First-principles data

H impurity at an interstitial site in the Σ75 asymmetric GB of fcc Cu, θ = 52.2°, (3 -4 0)/(2 -11 10), site 1 of 151, sorted from most to least stable with an ML potential, 1.04 solute atoms nm⁻² / r²SCAN (remark: may depend on the cell's size) / d_min(H-Cu) 1.72 Å / Bader charge of the H solute -0.30 e / H solute Voronoi volume 8.4 Å3